DFT results

| crystal | symmetry | theory | result |
|---|---|---|---|
| TiNb6Mo5 | Cmmm | r²SCAN | Nb–Mo nearest-neighbor distance 2.76 Å; Ti–Nb nearest-neighbor distance 2.81 Å |
| NaPbCuF6 | P312, no. 149 | r²SCAN | Cu–F nearest-neighbor distance 1.90 Å; Na–F nearest-neighbor distance 2.24 Å; Pb–F nearest-neighbor distance 2.44 Å |
| Y2Fe5Si4 | Fmmm, no. 69 | r²SCAN | Fe–Si nearest-neighbor distance 2.27 Å; Y–Si nearest-neighbor distance 3.01 Å |
| Ca6As2ON | P4/mmm, no. 123 | r²SCAN | Ca–N nearest-neighbor distance 2.32 Å; Ca–O nearest-neighbor distance 2.35 Å; Ca–As nearest-neighbor distance 3.26 Å |
| NpFe4Al8 | I4/mmm | r²SCAN | NN Fe–Fe separation 2.48 Å; Fe–Al nearest-neighbor distance 2.53 Å; Np–Al nearest-neighbor distance 3.02 Å |
| Ag2Mn3S6 | C2/m | r²SCAN | Mn–S nearest-neighbor distance 2.38 Å; Ag–S nearest-neighbor distance 2.52 Å |
| Tl2AgCu2F7 | I4/mmm, no. 139 | r2SCAN+U | Cu–F nearest-neighbor distance 1.88 Å; Ag–F nearest-neighbor distance 2.75 Å; Tl–F nearest-neighbor distance 2.84 Å |
| Na3Th2PuN6 | C2/m | r²SCAN | Pu–N nearest-neighbor distance 2.14 Å; Th–N nearest-neighbor distance 2.43 Å; Na–N nearest-neighbor distance 2.54 Å |
| Ba3AgBi6Se13 | P2_1/m, no. 11 | r2SCAN+rVV10 | Bi–Se nearest-neighbor distance 2.71 Å; Ag–Se nearest-neighbor distance 2.75 Å; Ba–Se nearest-neighbor distance 3.29 Å |
| KHf2(PO4)3 | R-3c | r²SCAN | P–O nearest-neighbor distance 1.53 Å; Hf–O nearest-neighbor distance 2.05 Å; K–O nearest-neighbor distance 2.81 Å |
| HfZrNi6 | P63/mmc | r²SCAN | NN Ni–Ni separation 2.45 Å; Zr–Ni nearest-neighbor distance 2.61 Å; Hf–Ni nearest-neighbor distance 2.62 Å |
| Rb2UBr5F | Cm, no. 8 | r2SCAN+U | U–F nearest-neighbor distance 2.08 Å; U–Br nearest-neighbor distance 2.77 Å; Rb–F nearest-neighbor distance 2.97 Å; Rb–Br nearest-neighbor distance 3.45 Å |
| Zr3PdPt2In3 | P-62m | r²SCAN | Pd–In nearest-neighbor distance 2.68 Å; Pt–In nearest-neighbor distance 2.78 Å; Zr–Pt nearest-neighbor distance 2.91 Å |
| La2Cu2I | P-6m2 | r2SCAN+rVV10 | NN Cu–Cu separation 2.45 Å; La–Cu nearest-neighbor distance 3.05 Å; La–I nearest-neighbor distance 3.52 Å |
| AgAsO3 | R-3, no. 148 | r²SCAN | As–O nearest-neighbor distance 1.83 Å; Ag–O nearest-neighbor distance 2.38 Å |
| Gd3Mg2Sb3O14 | R-3m, no. 166 | r²SCAN | Sb–O nearest-neighbor distance 1.94 Å; Mg–O nearest-neighbor distance 2.00 Å; Gd–O nearest-neighbor distance 2.30 Å |
| Y2HgI2 | R-3m, no. 166 | r2SCAN+rVV10 | Y–Hg nearest-neighbor distance 3.02 Å; Y–I nearest-neighbor distance 3.12 Å |
| C30H26Cu3N4O10 | P-1, no. 2 | r2SCAN+rVV10 | H–O nearest-neighbor distance 0.98 Å; H–C nearest-neighbor distance 1.08 Å; C–O nearest-neighbor distance 1.29 Å; N–C nearest-neighbor distance 1.30 Å; NN C–C separation 1.37 Å; Cu–O nearest-neighbor distance 1.88 Å |
| MnIr3Zn2 | Cmmm, no. 65 | r²SCAN | Mn–Ir nearest-neighbor distance 2.57 Å; Ir–Zn nearest-neighbor distance 2.59 Å |
| CuCoPdS4 | Imma | r²SCAN | Co–S nearest-neighbor distance 2.26 Å; Cu–S nearest-neighbor distance 2.27 Å; Pd–S nearest-neighbor distance 2.38 Å |
| KY2AuTe4 | Cmcm | r2SCAN+rVV10 | Au–Te nearest-neighbor distance 2.73 Å; Y–Te nearest-neighbor distance 3.06 Å; K–Te nearest-neighbor distance 3.37 Å |
| BaAuZn2P | I4mm, no. 107 | r²SCAN | Au–Zn nearest-neighbor distance 2.59 Å; Zn–P nearest-neighbor distance 2.67 Å; Ba–P nearest-neighbor distance 3.30 Å |
| CeThN3H | P3m1, no. 156 | r²SCAN | N–H nearest-neighbor distance 1.02 Å; Ce–N nearest-neighbor distance 2.18 Å; Th–N nearest-neighbor distance 2.40 Å |
| La2AlGe3 | Pmm2 | r²SCAN | Al–Ge nearest-neighbor distance 2.48 Å; NN Ge–Ge separation 2.53 Å; La–Ge nearest-neighbor distance 3.28 Å |